Formula & Space group & Method & Bulk modulus [GPa] \\
\hline
ordered Cd0.75Zn0.25Te0.75Se0.25 & R3m, rhombohedral & Stillinger-Weber (force field) & 48 \\
BiSbSeTe2 & R3m & PET-OMat-S+D3(BJ) (machine-learned potential) & 44 \\
Li3PS2Se2 & Fmm2, orthorhombic & PET-OMat-S+D3(BJ) (machine-learned potential) & 35 \\
Hf5N7Zr2 & C2/m, monoclinic & MACE-MPA-0 (machine-learned potential) & 268 \\
Ge4SiSn & P3m1, trigonal & DFT-PBEsol & 65 \\
AlGaO3 & R3c & DFT-PBEsol & 229 \\
CoNiSi2Zr & I-4m2, tetragonal & MACE-MPA-0 (machine-learned potential) & 175 \\
TiMo3N2 & Imm2 & PET-OMAD-S (machine-learned potential) & 266 \\
TiW4 & Fmmm, orthorhombic & EAM (force field) & 244 \\
Al3AsBi3In3P2 & Cm, monoclinic & PET-OMat-S+D3(BJ) (machine-learned potential) & 50 \\
CuAu-ordered GaSb0.5As0.5 & - & PET-OMat-S (machine-learned potential) & 51 \\
ordered Cs1.5Rb1.5OBr & Fmmm, orthorhombic & MACE-MPA-0 (machine-learned potential) & 19 \\
Al2InLiP4Sr & P-42m, tetragonal & PET-OMat-S (machine-learned potential) & 54 \\
Cd3HgTe4 & P-43m & PBE+D3 & 40 \\
A15 Mo3Pt & Pm-3n, cubic & PET-OMat-S (machine-learned potential) & 247 \\
LaYRh6B2 & P4/mmm & SevenNet-l3i5 (machine-learned potential) & 173 \\
ordered Mg0.5Hg0.5Se0.5Te0.25S0.25 & Pm, monoclinic & PET-OMat-S (machine-learned potential) & 41 \\
Ca4CTeI2 & C2/m & DFT-PBE & 27 \\
ordered Zn0.5Cd0.5S & P-4m2, tetragonal & r2SCAN+D3(BJ) & 72 \\
Ti5Nb2C3N4 & R3m & MACE-MPA-0 (machine-learned potential) & 290 \\
ordered In0.2Ga0.4Al0.4Sb & R3m, rhombohedral & MACE-MPA-0 (machine-learned potential) & 48 \\
Pd2AsP3 & P1 & DFT (LDA) & 121 \\
ordered Zn0.5Cd0.5Rh2O4 & F-43m, cubic & DFT (LDA) & 216 \\
ordered NaTa0.5Nb0.5O3 & R3, rhombohedral & SevenNet-l3i5+D3(BJ) (machine-learned potential) & 120 \\